Simulation summary

BeCdSn2As4 [I-42m], (110) surface plane, terminated by half a layer of As, with 2 Sn beneath, from the bulk band edges by r2SCAN+rVV10 → ionization potential 4.84 eV
bixbyite indium oxide [Ia-3], Mo_In–Zn_In center by r2SCAN meta-GGA → lowest obtained energy ΔE_min at 5.08 Å defect spacing and charge +2, measured from the closest-pair configuration 0.51 eV, lowest obtained energy ΔE_min at 5.13 Å defect spacing and charge +2, measured from the closest-pair configuration 0.53 eV
InGaZnO4 [P2/m], Li on Zn's site next to a vacancy of O, an ordered alloy by PBE0 → complex binding energy for (Li_Zn–Vac_O)^+ from Li_Zn^- + Vac_O^2+ (energy cost of separating the pair) 0.80 eV, complex binding energy for (Li_Zn–Vac_O)^- from Li_Zn^- + Vac_O^0 (energy cost of separating the pair) 0.11 eV
trirutile-type magnesium tantalate, point defect Ta_i by r2SCAN with HSE06 band edges → number of unpaired electrons (q = +5) 0.00, number of unpaired electrons (q = +3) 0.00, number of unpaired electrons (q = +1) 0.00, number of unpaired electrons (q = 0) 1, number of unpaired electrons (q = -1) 0.00
α-alumina, N_O–H_i center by PBE0 (remark: N_O–H_i(+4) may not be converged; the host may rearrange around N_O–H_i(+4)) → complex binding energy for (N_O–H_i)^4+ from N_O^3+ + H_i^+ (energy cost of separating the pair) -0.89 eV
V2P5O16 [P2/c], (011) surface plane, O-terminated, with O (out of PO), O, P (out of PO) and PO beneath by r2SCAN meta-GGA → half the trace of the surface stress tensor (tensile positive) 0.5 N/m
CaCo2F6 [P-31m], (11-20) surface plane, terminated by 2 F, with F beneath, from the bulk band edges by r2SCAN+U → ionization potential 7.09 eV
Ca3Ge2As4 [P21/c], point defect C_As, 4e position (0.03, 0.69, 0.22), grown under conditions most conducive to this defect by r2SCAN with HSE06 band edges → E_f(q = 0, EF = E_VBM) 2.94 eV, E_f(q = -1, EF = E_VBM) 2.96 eV